{"formula": "rutile SnO₂", "case": "N_O, charge +1, spin 1, about Cs symmetry, nucleus: Sn with 6 O at 2.05 to 2.10 Å, 4.83 Å from the atom with the most spin", "xc": "DD-PBE0 on HSE06 geometries", "remark": "this charge is never the stable one; the isotropic part lacks core polarization", "isotropic component of the tin-119 hyperfine tensor [MHz]": 19.2, "¹¹⁹Sn dipolar hyperfine coupling T (A∥ = a_iso + 2T) [MHz]": -0.50}
{"formula": "ZnGaInO₄", "sg": "No. 10", "case": "Sn_Ga-Fᵢ, Ga and Zn ordered in rows, charge +1, spin 1/2, about Cs symmetry, nucleus: Sn with 5 O at 2.01 to 2.11 Å and 1 F at 2.07 Å, part of the defect, 4.28 Å from the atom with the most spin", "xc": "PBEsol on HSE06 geometries", "remark": "the isotropic part lacks core polarization", "isotropic component of the tin-119 hyperfine tensor [MHz]": 17.7, "¹¹⁹Sn dipolar hyperfine coupling T (A∥ = a_iso + 2T) [MHz]": -1.14}